First-principles data

PBE predicts that a CNTi4(100) slab [No. 65] (film 7.1 angstroms in thickness) has a vacuum work function of 3.6 eV.

PBE gives a δ-Al3Pd2(0001) slab [No. 164] (film 10.4 angstroms in thickness) a vacuum work function of 4.0 eV.

rVV10 predicts that a sheet of Br4CrCu [No. 10] (number of layers: 2) has a vacuum work function of 5.2 eV.

AM05 predicts that a Hg substitutional on Ga in a sheet of AlGaO3 (substitution level 1/7) (remark: doubtful) has a vacuum work function of 8.3 eV.

PBE predicts that a MoNW(110) slab [No. 74] (film 7.5 angstroms in thickness) has a vacuum work function of 4.3 eV.

LDA predicts that an Al2CuRu(110) slab [No. 123] (film 10.7 angstroms in thickness) has a vacuum work function of 5.0 eV.

PBE gives an As substitutional on Se in a sheet of Mo2S2SeTe (16.7% As doping) (remark: doubtful) a vacuum work function of 4.9 eV.

r2SCAN predicts that an AlB2-type yttrium diboride(11-20) slab [No. 191] (film 6.5 angstroms in thickness) has a vacuum work function of 2.7 eV.

WC predicts that a C2TaV(110) slab [No. 123] (film 4.3 angstroms in thickness) has a vacuum work function of 3.6 eV.

PBE predicts that the (11-20) surface of ZrWC2 [P-6m2] (4.6 Å film) has a vacuum work function of 3.6 eV.

PBE predicts that a GeSiW(110) slab [No. 107] (film 4.6 angstroms in thickness) has a vacuum work function of 4.5 eV.

PBEsol gives the (010) surface of ZrTiC2 [Pmmn] (4.8 Å film) a vacuum work function of 4.2 eV.

PBEsol gives a (010)-oriented surface of TiSi (titanium monosilicide) [No. 65] (film 8.3 angstroms in thickness) a vacuum work function of 3.7 eV.

PBEsol gives a C54-titanium disilicide(001) slab (film 17.0 angstroms in thickness) a vacuum work function of 3.7 eV. Measurements on TiSi2 (Fddd) find a work function of 4.1 eV.

PBE predicts that a γ-lithium iron(III) oxide(001) slab [No. 141] (film 6.3 angstroms in thickness) (remark: not the ground state) has a vacuum work function of 4.6 eV.

PBE gives a (001) film of Mg2ZnO3 (about 9 Å thick ({110} on the underlying cubic axes), with Cu for the outermost Mg) a vacuum work function of 5.7 eV.

PBEsol gives a CrMo3N4(10-10) slab [No. 164] (film 7.3 angstroms in thickness) (remark: doubtful) a vacuum work function of 4.8 eV.

PBE gives a CN2Ti3(10-10) slab [No. 164] (film 7.9 angstroms in thickness) a vacuum work function of 3.9 eV.

r2SCAN predicts that a Mg2Y Laves phase(10-10) slab (film 15.6 angstroms in thickness) has a vacuum work function of 3.4 eV.

r2SCAN gives an Ag2NiSn(100) slab [No. 31] (film 6.8 angstroms in thickness) a vacuum work function of 4.6 eV.

PBEsol predicts that a NiSeTe(11-20) slab [No. 156] (film 7.4 angstroms in thickness) has a vacuum work function of 4.8 eV.

LDA predicts that a Ge2Pd6Si(10-10) slab [No. 189] (film 11.6 angstroms in thickness) has a vacuum work function of 5.0 eV.

r2SCAN predicts that a hcp copper(0001) slab [No. 194] (film 16.5 angstroms in thickness) (remark: doubtful) has a vacuum work function of 4.8 eV. As measured, Cu (phase not stated) has a work function of 4.65 eV (polycrystal or average over low-index faces).

LDA predicts that the (100) surface of MgSn [Pmmn] (5.3 Å film) has a vacuum work function of 3.7 eV.